Calculated properties

* Mg3Rh2IrSn3 (space group P-62m), 193Ir Mössbauer spectrum: r2SCAN isomer shift at Ir nuclei with respect to a metallic Ir absorber 0.00 mm/s
* Sc3RhGaAl2Ge2 (space group Amm2, No. 38): r2SCAN bulk modulus B 113 GPa